Simulation summary

- YAgNi (Imma): LDA (remark: doubtful: it includes the strain energy of another functional's geometry) E_form -0.24 eV atom⁻¹
- ordered Mg₀.₅Zn₀.₅Zr₂ (P4/mmm): BEEF-vdW E_form -0.08 eV atom⁻¹
- AgAlGeSe₃S (P1): r2SCAN E_form -0.60 eV atom⁻¹
- Zr₃Cu₂ (I4/mmm): PBEsol E_form -0.10 eV atom⁻¹
- ScBi₂S₄Br (C2/m): HSE06 E_form -1.02 eV atom⁻¹
- L12 Cu₃Ag (Pm3̄m): PBEsol E_form 0.08 eV atom⁻¹
- Na₂MgC₂O₆ (R3̄m): AM05 (remark: doubtful: it includes the strain energy of another functional's geometry) E_form -1.89 eV atom⁻¹
- Ta2V2W3 (R-3m): r2SCAN+D3(BJ) E_form -0.05 eV atom⁻¹
- La₂InTe (Cmcm): BEEF-vdW E_form -1.02 eV atom⁻¹
- Sn₃Te₂I₂ (C2/m): rVV10 E_form -0.53 eV atom⁻¹
- ordered Sn₀.₅Ge₀.₂₅Si₀.₂₅ (Fmm2): r2SCAN+D3(BJ) (remark: doubtful: it includes the strain energy of another functional's geometry) E_form 0.22 eV atom⁻¹
- sodium aurate (Cmcm): PBEsol E_form -0.81 eV atom⁻¹
- Ba4Zn2Sb3P (Cm): HSE06 E_form -1.02 eV atom⁻¹
- Ga2BSb3 (Imm2): PET-MAD-S 1.6 (machine-learned potential) E_form 0.02 eV atom⁻¹
- AlGaB₂Sb₃As (Pm): LDA (remark: doubtful: it includes the strain energy of another functional's geometry) E_form 0.21 eV atom⁻¹
- Ga₂AlNSb₂ (I4̄m2): PBEsol E_form 0.41 eV atom⁻¹